Calculated properties

Si(100)-(2×1), with one H on each dimer atom, etch step (*Si)2(*SiH)Si(OH) + H2O2(g) → (*Si)2Si(OH)2 + *SiH(OH) (H2O2 breaking the Si-Si dimer bond), 1.18 nm² cell
functional: rev-vdW-DF2//r2SCAN+rVV10
remark: not checked against measurements
adsorption energy before reaction (negative if bound): -0.39 eV
reaction energy (from the separated reactants to the product): -5.23 eV

silanol-terminated SiO2(101) in the α-cristobalite structure, αOH = 4.9 OH/nm² (single silanols only), reaction O-SiMe2(NMe2)* + N2O → O-SiMe(NMe2)(OMe)* + N2 (oxidant's insertion; following O-H* + SiMe2(NMe2)2 → O-SiMe2(NMe2)* + HNMe2; the grafted Si is bonded to one O of the surface), 1.63 nm² slab cell
functional: RPBE//r2SCAN+rVV10
remark: not checked against measurements
adsorption energy before reaction (negative if bound): 0.11 eV
reaction energy (from the separated reactants to the separated products): -2.48 eV
reaction energy (from the separated reactants to the separated products, at the best site found): -2.57 eV
reaction energy (from the separated reactants to the adsorbed products, before desorption): -2.39 eV
desorption energy of the gaseous product: -0.08 eV

otherwise H-covered Ge(001)-2×1, reaction Ga(CH3)3(g) → Ga(CH3)2* + CH3* (dissociative adsorption) at the two atoms of one dimer (bare Ge and bare Ge), 2.56 nm² cell
functional: HSE06-D3(BJ)//r2SCAN+rVV10
remark: not checked against measurements
adsorption energy before reaction (negative if bound): -0.82 eV
reaction energy (from the separated reactants to the product): -2.34 eV

unpassivated, adsorbate-free Si(001) surface, 2×1, reaction AsH2C(CH3)3(g) → AsHC(CH3)3* + H* (dissociative adsorption; AsHC(CH3)3 goes to the Si atom and H to the Ge atom) at neighbouring atoms of two dimers in one row (bare Si and bare Ge), 2.36 nm² slab cell
functional: RPBE//r2SCAN+rVV10
remark: not checked against measurements
adsorption energy before reaction (negative if bound): -0.52 eV